Simulation summary

Compound  System  Functional  Remark  Share of the named motion in the band [%]
amorphous SiO2 with 4.1 OH/nm²  band of the twist of CH2 bonded to C and Si (mixed with the rock of CH3 bonded to C; the higher in wavenumber of 2 such; one mode per cell) at the reacting site after the step O-H* + O-Si(nPr)Cl2* → (O)2Si(nPr)Cl* + HCl (earlier: Si(nPr)Cl3 binds at O-H and loses Cl as HCl), 1.5 nm² cell  r²SCAN+rVV10  one small patch, and a learned potential made the glass; the product may have lower forms  39